Computed values

crystal	system	method	remark	result
non-crystalline Al₂O₃ with 7.2 surface OH groups per square nanometer	reaction OH* + Hacac → acac* + H2O (Hacac = acetylacetone (enol)), 1.11 nm² cell, gas at 10 Pa	transition-state theory on r2SCAN+rVV10	not checked against measurements; one patch of a glass that a learned potential made; other bonds change too; the slab has a lower form	Arrhenius activation energy of desorption of the gaseous product (250 °C) 0.79 eV; log10 of the prefactor of desorption of the gaseous product in s⁻¹ (250 °C) 16.5; log10 of the rate constant of desorption of the gaseous product in s⁻¹ (250 °C) 8.9
methylated a-SiO₂ slab modeling SiOCH, bearing 2.8 Si-CH₃ groups and 1.4 OH groups per nm²	reaction [C4H9O3P]H* + Ru(EtCp)(dmpd) → [C4H9O3P]Ru(EtCp)* + Hdmpd (Ru(EtCp)(dmpd) = (2,4-dimethylpentadienyl)(ethylcyclopentadienyl)ruthenium) at a full inhibitor layer of butylphosphonic acid (bound by BuPO3H2 + OH* → PC4H10O3* + H2O; 0.7 per nm²), 1.45 nm² cell, gas at 10 Pa	transition-state theory on ωB97M-V//r2SCAN+rVV10	not checked against measurements; one patch of a glass that a learned potential made; the slab may have a lower form; with estimated vibrations	Arrhenius activation energy of desorption of the gaseous product (250 °C) 0.83 eV; log10 of the rate constant of desorption of the gaseous product in s⁻¹ (250 °C) 11.7
a-Si₃N₄ surface bearing 4.3 NH₂ groups and 4.3 NH groups per nm²	reaction [C4H11N]* + MoO2Cl2 → [C4H11N]·MoO2Cl2 at a full inhibitor layer of butylamine (bound by BuNH2 → C4H11N*; 1.7 per nm²), 1.16 nm² cell, gas at 10 Pa	transition-state theory on optB88-vdW//r2SCAN+rVV10	not checked against measurements; its edge-sharing tetrahedra may be unusually reactive; one patch of a glass that a learned potential made; the slab has a lower form; with estimated vibrations	Arrhenius activation energy of desorption of the gaseous product (400 °C) 1.32 eV; log10 of the rate constant of desorption of the gaseous product in s⁻¹ (400 °C) 8.8
non-crystalline HfO₂ with 6.7 surface OH groups per square nanometer	reaction O-H* + AlMe3 → O-AlMe2* + CH4 (AlMe3 = trimethylaluminium), 1.19 nm² cell, gas at 10 Pa	transition-state theory on optB88-vdW//r2SCAN+rVV10	not checked against measurements; one patch of a glass that a learned potential made	Arrhenius activation energy of desorption of the gaseous product (250 °C) 0.15 eV; log10 of the rate constant of desorption of the gaseous product in s⁻¹ (250 °C) 11.3
amorphous Ta2O5 with 4.7 OH per nm²	reaction Ru(tmm)(CO)3 → Ru(tmm)(CO)2* + CO (Ru(tmm)(CO)3 = tricarbonyl(trimethylenemethane)ruthenium) at a full inhibitor layer of trimethoxy(propyl)silane (bound by Si(nPr)(OMe)3 + H* → SiC5H13O2* + CH4O; 1.6 per nm²), 1.27 nm² cell, gas at 10 Pa	transition-state theory on ωB97M-V//r2SCAN+rVV10	not checked against measurements; one patch of a glass that a learned potential made; the slab has a lower form; with estimated vibrations	Arrhenius activation energy of desorption of the gaseous product (250 °C) 0.24 eV; log10 of the rate constant of desorption of the gaseous product in s⁻¹ (250 °C) 12.1
m-ZrO₂(-111) hydroxylated with 4.5 bridging OH nm⁻²	reaction OH* + BuPO3H2 → O2P(OH)Bu* + H2O (BuPO3H2 = butylphosphonic acid), 1.33 nm² cell, gas at 10 Pa	transition-state theory on optB88-vdW//r2SCAN+rVV10	not checked against measurements; an upper limit; with estimated vibrations	Arrhenius activation energy of desorption of the gaseous product (250 °C) 1.26 eV; log10 of the rate constant of desorption of the gaseous product in s⁻¹ (250 °C) 4.3
bare (111) face of copper	reaction [C2H5S]* + Ru(tmm)(CO)3 → [C2H5S]Ru(tmm)(CO)2* + CO (Ru(tmm)(CO)3 = tricarbonyl(trimethylenemethane)ruthenium) at a full inhibitor layer of ethanethiol (bound by EtSH → C2H5S* + ½ H2; 6.1 per nm²), less one molecule per cell,, 1.48 nm² cell, gas at 10 Pa	transition-state theory on rev-vdW-DF2//r2SCAN+rVV10	not checked against measurements; with estimated vibrations	Arrhenius activation energy of desorption of the gaseous product (250 °C) 0.12 eV; log10 of the rate constant of desorption of the gaseous product in s⁻¹ (250 °C) 12.8
Cu₂O(100) slab with 5.6 bridge-bonded OH per nm² (native Cu oxide model)	reaction Ru(EtCp)2 → C14H17Ru* + H* (by C-H scission, and then H2O leaves to the gas; Ru(EtCp)2 = bis(ethylcyclopentadienyl)ruthenium) at a full inhibitor layer of aniline (bound by aniline + OH* → C6H6N* + H2O; 4.2 per nm²), less one molecule per cell,, 1.43 nm² cell, gas at 10 Pa	transition-state theory on optB88-vdW//r2SCAN+rVV10	not checked against measurements; with estimated vibrations	Arrhenius activation energy of desorption of the gaseous product (250 °C) 0.91 eV; log10 of the rate constant of desorption of the gaseous product in s⁻¹ (250 °C) 7.7
non-crystalline TiO₂ with 4.1 surface OH groups per square nanometer	reaction Ru(tmm)(CO)3 → Ru(tmm)(CO)2* + CO (Ru(tmm)(CO)3 = tricarbonyl(trimethylenemethane)ruthenium) at a full inhibitor layer of 3-hexyne (bound by hexyne + H* → C6H11*; 2.7 per nm²), 1.46 nm² cell, gas at 10 Pa	transition-state theory on rev-vdW-DF2//r2SCAN+rVV10	not checked against measurements; one patch of a glass that a learned potential made; with estimated vibrations	Arrhenius activation energy of desorption of the gaseous product (250 °C) 0.20 eV; log10 of the rate constant of desorption of the gaseous product in s⁻¹ (250 °C) 12.4
OH-terminated a-WO₃ (4.1 OH/nm²) as a model for tungsten native oxide	reaction O-H* + HfCp(NMe2)3 → O-Hf(C5H5)(NMe2)2* + HNMe2 (HfCp(NMe2)3 = (cyclopentadienyl)tris(dimethylamido)hafnium), 1.46 nm² cell, gas at 10 Pa	transition-state theory on rev-vdW-DF2//r2SCAN+rVV10	not checked against measurements; an upper limit; one patch of a glass that a learned potential made	Arrhenius activation energy of desorption of the gaseous product (250 °C) 0.64 eV; log10 of the rate constant of desorption of the gaseous product in s⁻¹ (250 °C) 12.3
Si0.5Ge0.5(100), with OH on each dimer's Si and H on its Ge, on alternate sides of the row	reaction OH* + aniline → NHPh* + H2O, 1.22 nm² cell, gas at 10 Pa	transition-state theory on optB88-vdW//r2SCAN+rVV10	not checked against measurements; one random arrangement of the alloy; with estimated vibrations	Arrhenius activation energy of desorption of the gaseous product (250 °C) 0.58 eV; log10 of the rate constant of desorption of the gaseous product in s⁻¹ (250 °C) 10.8
pristine TiN(100)	reaction [C2H3O2]* + Mo(PhEt)2 → [C2H3O2]Mo(PhEt)* + PhEt (Mo(PhEt)2 = bis(ethylbenzene)molybdenum) at a full inhibitor layer of acetic acid (bound by AcOH → C2H3O2* + ½ H2; 5.6 per nm²), 1.78 nm² cell, gas at 10 Pa	transition-state theory on optB88-vdW//r2SCAN+rVV10	not checked against measurements; with estimated vibrations	Arrhenius activation energy of desorption of the gaseous product (250 °C) 0.67 eV; log10 of the rate constant of desorption of the gaseous product in s⁻¹ (250 °C) 9.7
AlN(0001), with NH2 on three in four of the top Al atoms and NH3 on the rest	reaction N-H* + MoF6 → N-MoF5* + HF, 1.00 nm² cell, gas at 10 Pa	transition-state theory on r2SCAN+rVV10	not checked against measurements; other bonds change too; the polar slab has an unscreened field	Arrhenius activation energy of desorption of the gaseous product (250 °C) 0.57 eV; log10 of the prefactor of desorption of the gaseous product in s⁻¹ (250 °C) 15.0; log10 of the rate constant of desorption of the gaseous product in s⁻¹ (250 °C) 9.6